At the DFT-r2SCAN level, interstitial O near the interface of Al2O3 on Al0.25Ga0.75N(0001) (0.9 Å into the amorphous Al2O3 from interface 1, the Ga face, (0001), of Al0.25Ga0.75N against Al2O3, bonded to 3 Al at charge +1, bonded to 3 Al at charge -2) (remark: one site in one model; the defect moves or rebonds away from this site; the same calculation in HSE06 missed its lab check) shows an effective correlation energy U for defect charge q = -1 of -0.15 eV.

According to HISS, O_i near the a-Al$_{2}$O$_{3}$/bixbyite In$_{2}$O$_{3}$(001) interface (2.7 Å into the amorphous Al2O3 from interface 2, bonded to 1 Al + 1 In + 1 O at charge +2, bonded to 3 Al at charge -2) (remark: one site in one model; the defect moves or rebonds away from this site; not converged with the cell's size; its depth differs with its charge; the same calculation in HSE06 missed its lab check) has an effective correlation energy U for defect charge q = -1 of -0.34 eV.

According to TASK, a near-interface H interstitial at coherently strained Al$_{0.5}$Ga$_{0.5}$N on GaN(0001) (6.3 Å into Al$_{0.5}$Ga$_{0.5}$N from interface 1, Ga-face (0001) GaN against Al$_{0.5}$Ga$_{0.5}$N, bonded to 1 Ga + 1 N at charge +1 and to 1 Al + 2 Ga at charge -1) (remark: one site in one model; the H stays a proton, with its electrons on the stack's own atoms; its depth differs with its charge; the same calculation in HSE06 missed its lab check) has an effective correlation energy U for defect charge q = 0 of -2.23 eV.

At the DFT-r2SCAN level, a near-interface Ga vacancy, SiO$_{2}$ on (1$\bar{1}$00) GaN (1.5 Å into the GaN from interface 2, site bonded to 4 N) (remark: one site in one model; the same calculation in HSE06 missed its lab check) shows an effective correlation energy U for defect charge q = -1 of 0.45 eV.

At the DFT-HSE06 level, a polar-face SiO$_{2}$/4H-SiC structure with one Si atom near the interface replaced by La (0.9 Å from the SiO$_{2}$/4H-SiC(000$\bar{1}$) interface (C face, interface 2), on the SiC side, site bonded to 4 C) (remark: one site in one model; includes a wider rearrangement of the stack; not converged with the cell's size) shows an effective correlation energy U for defect charge q = -1 of 1.72 eV.

According to TASK, an O vacancy near the interface of orthorhombic HfO2(100) on amorphous SiO2 (2.1 Å into the amorphous SiO2 from interface 2, at a site bonded to 2 Si) (remark: one site in one model; not converged with the cell's size; the same calculation in HSE06 missed its lab check) has an effective correlation energy U for defect charge q = +1 of -1.96 eV.

At the HISS level, an O vacancy near the interface of GeO2 on Ge(111) (0.6 Å into the amorphous GeO2 from interface 1, at a site bonded to 2 Ge) (remark: one site in one model; the same calculation in HSE06 missed its lab check) shows an effective correlation energy U for defect charge q = 0 of 2.57 eV and an effective correlation energy U for defect charge q = -1 of 0.06 eV.

At the DD-PBE0 level, substitutional N on the O site in amorphous In-Ga-O (In:Ga = 1:5) (site-averaged) (remark: a learned potential made the glass; not checked against measurements, and a related check on crystals missed; a single hole may be bound too weakly) shows an effective correlation energy U_eff of 0.24 eV.

At the TASK level, interstitial H near the interface of SiO2 on relaxed Si0.25Ge0.75(001) (8.6 Å from interface 1 toward the Si$_{0.25}$Ge$_{0.75}$ bulk, bonded to 1 Ge and 1 Si when q = +1, to 1 Si when q = -1) (remark: one site in one model; the same calculation in HSE06 missed its lab check) shows an effective correlation energy U for defect charge q = 0 of -0.46 eV.

At the DFT-r2SCAN level, an O vacancy near the interface of ZrO2/SiO2 on Si(001) (0.1 Å into the amorphous ZrO2 from interface 3, the second interface of SiO2 with ZrO2, at a site bonded to 1 Si + 2 Zr) (remark: one site in one model; a lower structure may be missing; the same calculation in HSE06 missed its lab check) shows an effective correlation energy U for defect charge q = +1 of -1.69 eV.

According to DFT-HSE06, near-interface O interstitial in Si$_{4}$O$_{5}$N$_{2}$/Si(001) (on the amorphous Si$_{4}$O$_{5}$N$_{2}$ side of interface 1 at 2.7 Å, 1 N + 1 Si neighbours in the 0 state and 2 Si in the -2 state) (remark: one site in one model; not converged with the cell's size; this method missed its lab check) has an effective correlation energy U for defect charge q = -1 of 0.17 eV.

At the DFT-HSE06 level, interstitial O near the Al$_{2}$SiO$_{5}$/GaN(0001) interface (0.0 Å into the amorphous Al2SiO5 from interface 2, the N face, (000-1), of GaN against Al2SiO5, bonded to 1 Al + 3 Ga at charge +2, bonded to 1 Ga + 2 Si at charge -2) (remark: one site in one model; its depth differs with its charge; this method missed its lab check) shows an effective correlation energy U for defect charge q = 0 of 2.73 eV.

At the DFT-HSE06 level, interstitial H near the interface of SiO$_{2}$ on Si$_{0.5}$Ge$_{0.5}$(001) strained to Si (1.1 Å from interface 2 in a-SiO$_{2}$, bonded to 1 O for q = +1 and to 1 Si for q = -1) (remark: one site in one model; its rebonding leaves an atom further out short of a bond; this method missed its lab check) shows an effective correlation energy U for defect charge q = 0 of 0.10 eV.

At the HISS level, near-interface W_Si in the SiO$_{2}$/Si$_{3}$N$_{4}$ system (distance to interface 2 = 1.2 Å, in a-SiO$_{2}$, nearest neighbors 1 × N, 3 × O) (remark: one site in one model; includes a wider rearrangement of the stack; not converged with the cell's size; the same calculation in HSE06 missed its lab check) shows an effective correlation energy U for defect charge q = -1 of -0.06 eV.

At the r2SCAN+rVV10 level, a Mo vacancy near the interface of amorphous SiO2 on monolayer MoS2 (3.1 Å into the monolayer MoS2 from interface 2, at a site bonded to 6 S) (remark: one site in one model; the carrier is trapped on other atoms nearby; the same calculation in HSE06 missed its lab check) shows an effective correlation energy U for defect charge q = -2 of 1.06 eV.

According to HISS, N on Si's site near the interface of pseudomorphic Si0.75Ge0.25 on Si(001) (2.4 Å into the Si$_{0.75}$Ge$_{0.25}$ from interface 1, site bonded to 4 Si) (remark: one site in one model; the same calculation in HSE06 missed its lab check) has an effective correlation energy U for defect charge q = 0 of 0.71 eV.

According to DFT-HSE06, C_i near the a-Al$_{2}$O$_{3}$/a-InGaZn$_{4}$O$_{7}$ interface (3.5 Å into the amorphous InGaZn4O7 from interface 2, bonded to 3 O at charge +4, bonded to 1 In + 2 O at charge +2) (remark: one site in one model; includes a wider rearrangement of the stack; not converged with the cell's size; this method missed its lab check) has an effective correlation energy U for defect charge q = +3 of -2.45 eV.

At the DD-PBE0 level, interstitial O in amorphous InGaZnO4 of low density (5.53 g/cm³) (at a site where it rests at charge 0 as a peroxide ion, with O bonded to Zn at 2.00 Å, In at 2.16 Å, and O bonded to Zn at 2.06 Å, Zn at 2.11 Å, In at 2.28 Å) (remark: a learned potential made the glass; not checked against measurements, and a related check on crystals missed; a single hole may be bound too weakly; one site in one model; includes a lasting rearrangement of the glass) shows an effective correlation energy U_eff of -0.87 eV.

According to HISS, O interstitial in amorphous In-Ga-Zn-O (In:Ga:Zn = 1:3:2) (site hosting a peroxide anion at net defect charge 0, cation–O distances 1.92 Å (Ga) and 2.12 Å (Zn) for one atom, 1.89 Å (Ga) and 2.00 Å (Zn) for the other) (remark: a learned potential made the glass; not checked against measurements, and a related check on crystals missed; a single hole may be bound too weakly; one site in one model; includes a lasting rearrangement of the glass) has an effective correlation energy U_eff of -1.03 eV.

At the DFT-HSE06 level, O_i near the amorphous SiO$_{2}$/amorphous InGaZnO$_{4}$ interface, model 2 (6.3 Å into the amorphous InGaZnO4 from interface 2, bonded to 1 Ga + 1 In + 1 Zn at charge +2, bonded to 1 Ga + 1 In + 1 Zn at charge -2) (remark: one site in one model; the defect moves or rebonds away from this site; not converged with the cell's size; its depth differs with its charge; this method missed its lab check) shows an effective correlation energy U for defect charge q = -1 of -0.72 eV.

At the HISS level, Si on Al's site near the interface of amorphous Al2O3 on amorphous SiO2 (4.9 Å into the amorphous Al2O3 from interface 2, at a site bonded to 5 O) (remark: one site in one model; includes a wider rearrangement of the stack; the same calculation in HSE06 missed its lab check) shows an effective correlation energy U for defect charge q = +1 of 5.48 eV.

At the DFT-HSE06 level, a Si vacancy near the interface of SiO2 on Si(111) (1.9 Å into the Si from interface 1, at a site bonded to 4 Si) (remark: one site in one model; a nearby site is lower; a lower state of another sort isn't counted; the carrier is trapped on other atoms nearby; this method missed its lab check) shows an effective correlation energy U for defect charge q = -1 of -0.08 eV.

At the HISS level, a Si vacancy near the interface of SiO2 on relaxed Si0.75Ge0.25(001) (1.2 Å into the Si0.75Ge0.25 from interface 1, at a site bonded to 1 Ge + 1 O + 2 Si) (remark: one site in one model; includes a wider rearrangement of the stack; the carrier is trapped on other atoms nearby; its rebonding leaves an atom further out short of a bond; the same calculation in HSE06 missed its lab check) shows an effective correlation energy U for defect charge q = +1 of 1.61 eV.

At the DFT-r2SCAN level, V_O near the Al$_{2}$O$_{3}$/In$_{0.5}$Ga$_{0.5}$As(001) interface (As-terminated In$_{0.5}$Ga$_{0.5}$As) (a-Al$_{2}$O$_{3}$, 1.8 Å from interface 1 = upper As-terminated In$_{0.5}$Ga$_{0.5}$As(001) surface in contact with Al$_{2}$O$_{3}$, 4×Al coordination) (remark: one site in one model; the carrier is trapped on other atoms nearby; the same calculation in HSE06 missed its lab check) shows an effective correlation energy U for defect charge q = 0 of 1.40 eV.

At the HISS level, an Al vacancy near the interface of a Si$_{3}$N$_{4}$ layer on the polar faces of Al$_{0.25}$Ga$_{0.75}$N (distance into Al$_{0.25}$Ga$_{0.75}$N from interface 1 of 5.8 Å, interface 1 being the metal-polar (0001) face of Al$_{0.25}$Ga$_{0.75}$N against Si$_{3}$N$_{4}$, neighbours 4 N) (remark: one site in one model; the defect moves or rebonds away from this site; the same calculation in HSE06 missed its lab check) shows an effective correlation energy U for defect charge q = +3 of 1.24 eV, an effective correlation energy U for defect charge q = +2 of -0.40 eV, an effective correlation energy U for defect charge q = +1 of -0.40 eV and an effective correlation energy U for defect charge q = 0 of 0.81 eV.

At the DD-PBE0 level, O interstitial in amorphous In-Ga-Zn-O (In:Ga:Zn = 1:2:1) (at a site where it rests at charge 0 as a peroxide ion, with O bonded to Ga at 1.91 Å, Zn at 1.94 Å, and O bonded to Ga at 1.87 Å) (remark: a learned potential made the glass; not checked against measurements, and a related check on crystals missed; a single hole may be bound too weakly; one site in one model; includes a lasting rearrangement of the glass) shows an effective correlation energy U_eff of -0.69 eV.